Computed values

Crystal; Space group; Functional; Surface energy σ [J/m^2]
SrNdCuS3(012) slab; Pnma; DFT (r2SCAN); 0.67
K3BP2(110) slab; C2/c; DFT (r2SCAN); 0.27